Computed values

- α-cristobalite SiO2(101) with 4.9 single silanols per nm², C atom (in C4H10AlO; bonded to 3 H and C; one of 2 alike) of the adsorbed product of the step O-H* + AlMe2(OiPr) → O-AlMe(OiPr)* + CH4, coverage 0.61 per nm²: r²SCAN+rVV10 (remark: the product may have lower forms) C-H bond distance 1.09 Å, C-C bond distance 1.52 Å, vertical offset Δz from the highest non-H atom of the pre-adsorption surface 1.4 Å